gaseous Hf(CH2Ph)(NMe2)3; PBE0-D3(BJ); Hf-C distance (centre to ligand) 2.268 Å; Hf-N distance (centre to ligand) 2.019 Å; intrinsic atomic orbital charge on the central Hf 1.36 e; Bader charge on the central Hf 2.38 e
the reactant complex of the gas-phase reaction Hf(N(CH3)2)3Cp + HOSiH2OSiH2OH → Hf(OSiH2OSiH2OH)(N(CH3)2)3 + CpH, singlet; second reactant: a molecular model of a pair of neighbouring silanols; surface modeled: silica; ωB97X-D3(BJ); Hf-C distance (bond that the reaction breaks) 2.50 Å; Hf-C Mayer bond order (bond that the reaction breaks) 1.77; H-O distance (bond that the reaction breaks) 0.97 Å; H-O Mayer bond order (bond that the reaction breaks) 0.89; Hf-O distance (bond that the reaction forms) 2.24 Å; Hf-O Mayer bond order (bond that the reaction forms) 0.37
gas-phase reaction Hf(CH3)2Cp2 + SiH3OH → Hf(OSiH3)(CH3)2Cp + CpH, second reactant: a molecular model of a lone silanol, in its smallest model; surface modeled: silica; ωB97X-D3(BJ); Hf-C distance (reacting bond in the first reactant) 2.50 Å; Hf-C Mayer bond order (reacting bond in the first reactant) 1.67; Hirshfeld charge on the Hf in the first reactant 0.53 e; H-O distance (reacting bond in the second reactant) 0.96 Å; H-O Mayer bond order (reacting bond in the second reactant) 0.94
gas-phase reaction Hf(CH3O)(MeCp)2(CH3) + cyclo[CH2SiH2CH2SiH2] → Hf(CH2SiH2CH2SiH2CH3)(CH3O)(MeCp)2, second reactant: a molecular model of a carbosilane ring of two Si; surface modeled: a low-k organosilicate; ωB97X-D3(BJ); Hf-C distance (reacting bond in the first reactant) 2.27 Å; Hf-C Mayer bond order (reacting bond in the first reactant) 1.07; Hirshfeld charge on the Hf in the first reactant 0.56 e; Si-C distance (reacting bond in the second reactant) 1.89 Å; Si-C Mayer bond order (reacting bond in the second reactant) 1.03; Hirshfeld charge on the Si at the reaction site in the second reactant 0.34 e
the gas-phase reaction Hf(CH3)2Cp2 + Si(OH)(OSiH3)3 → Hf(CH3)Cp2(OH) + Si(CH3)(OSiH3)3, second reactant: a molecular model of a lone silanol; surface modeled: silica; ωB97X-D3(BJ); Hf-C distance (reacting bond in the first reactant) 2.25 Å; Hf-C Mayer bond order (reacting bond in the first reactant) 1.07; Hirshfeld charge on the Hf in the first reactant 0.53 e; Si-O distance (reacting bond in the second reactant) 1.63 Å; Si-O Mayer bond order (reacting bond in the second reactant) 1.34; Hirshfeld charge on the Si at the reaction site in the second reactant 0.61 e
transition state of the gas-phase reaction HfCpCl3 + cyclo[OSiH2OSiH2OSiH2] → Hf(OSiH2OSiH2OSiH2(cyclo[CHCHCHCHCH]))Cl3, singlet path; second reactant: a molecular model of a siloxane ring of three Si; surface modeled: silica; ωB97X-D3(BJ); Hf-C distance (breaking bond) 2.49 Å; Hf-C Mayer bond order (breaking bond) 0.85; Si-O distance (breaking bond) 1.91 Å; Si-O Mayer bond order (breaking bond) 0.60; Hf-O distance (forming bond) 2.11 Å; Hf-O Mayer bond order (forming bond) 0.57
gaseous Hf(iPr)Cl3; PBE0-D3(BJ); Hf-C distance (centre to ligand) 2.167 Å; Hf-Cl distance (centre to ligand) 2.318 Å; intrinsic atomic orbital charge on the central Hf 1.28 e; Bader charge on the central Hf 2.35 e
gaseous Hf(CH2tBu)Cl3, name: trichloro(neopentyl)hafnium; ωB97X-D3(BJ); Hf-C distance (center to ligand) 2.178 Å; Hf-Cl distance (center to ligand) 2.334 Å; smallest C-Hf-Cl angle 103 degrees; largest C-Hf-Cl angle 111 degrees; smallest Cl-Hf-Cl angle 110 degrees; largest Cl-Hf-Cl angle 114 degrees
gaseous Hf(iBu)4; PBE0-D3(BJ); Hf-C distance (centre to ligand) 2.206 Å; intrinsic atomic orbital charge on the central Hf 1.47 e; Bader charge on the central Hf 2.27 e
gas-phase reaction Hf(CH3)2Cp2 + Si(OH)(NH2)3 → Hf(OSi(NH2)3)(CH3)2Cp + CpH, second reactant: a molecular model of a silanol on nitride; surface modeled: silicon nitride; ωB97X-D3(BJ); Hf-C distance (reacting bond in the first reactant) 2.50 Å; Hf-C Mayer bond order (reacting bond in the first reactant) 1.67; Hirshfeld charge on the Hf in the first reactant 0.53 e; H-O distance (reacting bond in the second reactant) 0.96 Å; H-O Mayer bond order (reacting bond in the second reactant) 0.94
gaseous HfEt(NMe2)2⁻, singlet, anion of: bis(dimethylamido)(ethyl)hafnium; ωB97X-D3(BJ) (remark: more diffuse functions might bind the anion more); Hf-C distance (center to ligand) 2.255 Å; Hf-N distance (center to ligand) 2.063 Å; smallest C-Hf-N angle 112 degrees; largest C-Hf-N angle 123 degrees; N-Hf-N angle 125 degrees
gas-phase reaction Hf(CH3)2Cp2 + cyclo[NHSiH2NHSiH2] → Hf(NHSiH2NHSiH2CH3)(CH3)Cp2, second reactant: a molecular model of a silazane ring of two Si; surface modeled: silicon nitride; ωB97X-D3(BJ); Hf-C distance (reacting bond in the first reactant) 2.25 Å; Hf-C Mayer bond order (reacting bond in the first reactant) 1.07; Hirshfeld charge on the Hf in the first reactant 0.53 e
the transition state of the gas-phase reaction Hf(CH3)2Cp2 + cyclo[OSiH2OSiH2] → Hf(OSiH2OSiH2(cyclo[CHCHCHCHCH]))(CH3)2Cp, singlet path; second reactant: a molecular model of a siloxane ring of two Si; surface modeled: silica; ωB97X-D3(BJ); Hf-C distance (breaking bond) 2.58 Å; Hf-C Mayer bond order (breaking bond) 0.67; Si-O distance (breaking bond) 1.89 Å; Si-O Mayer bond order (breaking bond) 0.58; Hf-O distance (forming bond) 2.13 Å; Hf-O Mayer bond order (forming bond) 0.52
transition state of the gas-phase reaction HfCp2Cl2 + Si(NH2)4 → Hf(NHSi(NH2)3)CpCl2 + CpH, singlet path; second reactant: a molecular model of an amino group; surface modeled: silicon nitride; ωB97X-D3(BJ) (remark: another of the model's groups binds in the highest saddle, which may lie too low); Hf-C distance (breaking bond) 2.94 Å; Hf-C Mayer bond order (breaking bond) 0.55; H-N distance (breaking bond) 1.40 Å; H-N Mayer bond order (breaking bond) 0.32; Hf-N distance (forming bond) 2.20 Å; Hf-N Mayer bond order (forming bond) 0.71
gaseous Hf(nPr)4; PBE0-D3(BJ); Hf-C distance (centre to ligand) 2.210 Å; intrinsic atomic orbital charge on the central Hf 1.48 e; Bader charge on the central Hf 2.26 e
gaseous Hf(vinyl)(OMe)3⁻, doublet, anion of: trimethoxo(vinyl)hafnium; ωB97X-D3(BJ) (remark: the ion is at best metastable); Hf-C distance (center to ligand) 2.292 Å; Hf-O distance (center to ligand) 1.990 Å; smallest C-Hf-O angle 92 degrees; largest C-Hf-O angle 116 degrees; smallest O-Hf-O angle 96 degrees; largest O-Hf-O angle 160 degrees
gas-phase reaction HfCp2Cl2 + C6H5OH → Hf(OC6H5)CpCl2 + CpH, second reactant: a molecular model of a phenolic hydroxyl; surface modeled: an oxidised carbon mask, or a resist; ωB97X-D3(BJ); Hf-C distance (reacting bond in the first reactant) 2.48 Å; Hf-C Mayer bond order (reacting bond in the first reactant) 1.80; Hirshfeld charge on the Hf in the first reactant 0.51 e; H-O distance (reacting bond in the second reactant) 0.96 Å; H-O Mayer bond order (reacting bond in the second reactant) 0.96
transition state of the gas-phase reaction Hf(CH3)2Cp2 + C6H5OH → Hf(OC6H5)(CH3)Cp2 + CH4, singlet path; second reactant: a molecular model of a phenolic hydroxyl; surface modeled: an oxidised carbon mask, or a resist; ωB97X-D3(BJ); Hf-C distance (breaking bond) 2.56 Å; Hf-C Mayer bond order (breaking bond) 0.64; H-O distance (breaking bond) 1.11 Å; H-O Mayer bond order (breaking bond) 0.56; Hf-O distance (forming bond) 2.35 Å; Hf-O Mayer bond order (forming bond) 0.34
transition state of the gas-phase reaction Hf(CH3O)3Cp + Si(OH)(NH2)3 → Hf(OSi(NH2)3)(CH3O)3 + CpH, singlet path; second reactant: a molecular model of a silanol on nitride; surface modeled: silicon nitride; ωB97X-D3(BJ) (remark: another of the model's groups binds in the highest saddle, which may lie too low); Hf-C distance (breaking bond) 2.70 Å; Hf-C Mayer bond order (breaking bond) 0.50; H-O distance (breaking bond) 1.27 Å; H-O Mayer bond order (breaking bond) 0.35; Hf-O distance (forming bond) 2.17 Å; Hf-O Mayer bond order (forming bond) 0.56
reactant complex of the gas-phase reaction HfCpCl3 + HOSiH2OSiH2OH → Hf(OSiH2OSiH2OH)Cl3 + CpH, singlet; second reactant: a molecular model of a pair of neighbouring silanols; surface modeled: silica; ωB97X-D3(BJ); Hf-C distance (bond that the reaction breaks) 2.48 Å; Hf-C Mayer bond order (bond that the reaction breaks) 1.92; H-O distance (bond that the reaction breaks) 0.97 Å; H-O Mayer bond order (bond that the reaction breaks) 0.87; Hf-O distance (bond that the reaction forms) 2.38 Å; Hf-O Mayer bond order (bond that the reaction forms) 0.35
transition state of the gas-phase reaction Hf(CH3O)3Cp + HOSiH2OSiH2OH → Hf(OSiH2OSiH2OH)(CH3O)3 + CpH, singlet path; second reactant: a molecular model of a pair of neighbouring silanols; surface modeled: silica; ωB97X-D3(BJ) (remark: another of the model's groups binds in the highest saddle, which may lie too low); Hf-C distance (breaking bond) 2.69 Å; Hf-C Mayer bond order (breaking bond) 0.51; H-O distance (breaking bond) 1.25 Å; H-O Mayer bond order (breaking bond) 0.36; Hf-O distance (forming bond) 2.16 Å; Hf-O Mayer bond order (forming bond) 0.53
transition state of the gas-phase reaction Hf(CH3)2Cp2 + Si(OH)2(OSiH3)2 → Hf(OSi(OH)(OSiH3)2)(CH3)Cp2 + CH4, singlet path; second reactant: a molecular model of a geminal silanol; surface modeled: silica; ωB97X-D3(BJ); Hf-C distance (breaking bond) 2.51 Å; Hf-C Mayer bond order (breaking bond) 0.72; H-O distance (breaking bond) 1.07 Å; H-O Mayer bond order (breaking bond) 0.59; Hf-O distance (forming bond) 2.33 Å; Hf-O Mayer bond order (forming bond) 0.32
gaseous Hf(vinyl)Cl3; PBE0-D3(BJ); Hf-C distance (centre to ligand) 2.157 Å; Hf-Cl distance (centre to ligand) 2.311 Å; intrinsic atomic orbital charge on the central Hf 1.28 e; Bader charge on the central Hf 2.38 e
the transition state of the gas-phase reaction Hf(N(CH3)2)3Cp + HOSiH2OSiH2OH → Hf(OSiH2OSiH2OH)(N(CH3)2)3 + CpH, singlet path; second reactant: a molecular model of a pair of neighbouring silanols; surface modeled: silica; ωB97X-D3(BJ) (remark: another of the model's groups binds in the highest saddle, which may lie too low); Hf-C distance (breaking bond) 2.72 Å; Hf-C Mayer bond order (breaking bond) 0.62; H-O distance (breaking bond) 1.22 Å; H-O Mayer bond order (breaking bond) 0.38; Hf-O distance (forming bond) 2.16 Å; Hf-O Mayer bond order (forming bond) 0.53
the gas-phase reaction Hf(CH3O)3Cp + B(OH)(OSiH3)2 → Hf(OB(OSiH3)2)(CH3O)3 + CpH, second reactant: a molecular model of boron's hydroxyl; surface modeled: silica; ωB97X-D3(BJ); Hf-C distance (reacting bond in the first reactant) 2.51 Å; Hf-C Mayer bond order (reacting bond in the first reactant) 1.56; Hirshfeld charge on the Hf in the first reactant 0.73 e; H-O distance (reacting bond in the second reactant) 0.96 Å; H-O Mayer bond order (reacting bond in the second reactant) 0.91
transition state of the gas-phase reaction HfCpCl3 + SiH(OSiH3)3 → HfHCl3 + Si(OSiH3)3(cyclo[CHCHCHCHCH]), singlet path; second reactant: a molecular model of a hydride; surface modeled: silica; ωB97X-D3(BJ) (remark: another of the model's groups binds in the highest saddle, which may lie too low); Hf-C distance (breaking bond) 2.37 Å; Hf-C Mayer bond order (breaking bond) 0.91; Si-H distance (breaking bond) 1.52 Å; Si-H Mayer bond order (breaking bond) 0.67; Hf-H distance (forming bond) 2.14 Å; Hf-H Mayer bond order (forming bond) 0.27
product complex of the gas-phase reaction Hf(CH3)2Cp2 + SiH(OSiH3)3 → Hf(Si(OSiH3)3)(CH3)2Cp + CpH, singlet; second reactant: a molecular model of a hydride; surface modeled: silica; ωB97X-D3(BJ); Hf-C distance (bond that the reaction breaks) 2.98 Å; Hf-C Mayer bond order (bond that the reaction breaks) 0.34; H-Si distance (bond that the reaction breaks) 5.31 Å; H-Si Mayer bond order (bond that the reaction breaks) 0.00; Hf-Si distance (bond that the reaction forms) 2.74 Å; Hf-Si Mayer bond order (bond that the reaction forms) 0.88
the reactant complex of the gas-phase reaction Hf(CH3O)(MeCp)2(CH3) + B(OH)(OSiH3)2 → Hf(OB(OSiH3)2)(CH3O)(MeCp)(CH3) + MeCpH, singlet; second reactant: a molecular model of boron's hydroxyl; surface modeled: silica; MeCpH: 1-methylcyclopentadiene; ωB97X-D3(BJ); Hf-C distance (bond that the reaction breaks) 2.49 Å; Hf-C Mayer bond order (bond that the reaction breaks) 1.75; H-O distance (bond that the reaction breaks) 0.96 Å; H-O Mayer bond order (bond that the reaction breaks) 0.89; Hf-O distance (bond that the reaction forms) 2.24 Å; Hf-O Mayer bond order (bond that the reaction forms) 0.38
gas-phase reaction HfCpCl3 + SiH3NHSiH3 → Hf(N(SiH3)2)Cl3 + CpH, second reactant: a molecular model of an imide bridge; surface modeled: silicon nitride; ωB97X-D3(BJ); Hf-C distance (reacting bond in the first reactant) 2.47 Å; Hf-C Mayer bond order (reacting bond in the first reactant) 1.82; Hirshfeld charge on the Hf in the first reactant 0.56 e; H-N distance (reacting bond in the second reactant) 1.01 Å; H-N Mayer bond order (reacting bond in the second reactant) 0.91
gas-phase reaction HfCpCl3 + cyclo[CH2SiH2CH2SiH2] → Hf(CH2SiH2CH2SiH2(cyclo[CHCHCHCHCH]))Cl3, second reactant: a molecular model of a carbosilane ring of two Si; surface modeled: a low-k organosilicate; ωB97X-D3(BJ) (remark: the new group bends back onto the metal, which a surface may not allow); Hf-C distance (broken bond, in the product) 4.64 Å; Hf-C Mayer bond order (broken bond, in the product) 0.00; Hf-C distance (new bond in the product) 2.18 Å; Hf-C Mayer bond order (new bond in the product) 1.04; Si-C distance (new bond in the product) 1.89 Å; Si-C Mayer bond order (new bond in the product) 0.95
transition state of the gas-phase reaction HfCpCl3 + Si(CH3)(OSiH3)3 → Hf(CH3)Cl3 + Si(OSiH3)3(cyclo[CHCHCHCHCH]), singlet path; second reactant: a molecular model of a methyl; surface modeled: a low-k organosilicate; ωB97X-D3(BJ) (remark: another of the model's groups binds in the highest saddle, which may lie too low); Hf-C distance (breaking bond) 2.52 Å; Hf-C Mayer bond order (breaking bond) 0.65; Si-C distance (breaking bond) 1.93 Å; Si-C Mayer bond order (breaking bond) 1.03; Hf-C distance (forming bond) 2.54 Å; Hf-C Mayer bond order (forming bond) 0.32
the transition state of the gas-phase reaction Hf(CH3)2Cp2 + SiF(OSiH3)3 → Hf(CH3)Cp2F + Si(CH3)(OSiH3)3, singlet path; second reactant: a molecular model of a fluoride; surface modeled: silica; ωB97X-D3(BJ); Hf-C distance (breaking bond) 2.31 Å; Hf-C Mayer bond order (breaking bond) 0.77; Si-F distance (breaking bond) 1.63 Å; Si-F Mayer bond order (breaking bond) 0.91; Hf-F distance (forming bond) 2.63 Å; Hf-F Mayer bond order (forming bond) 0.11